## tetragonal BaNiSn3 in I4mm
HSE06 results
volume: 25.4 Å³ per atom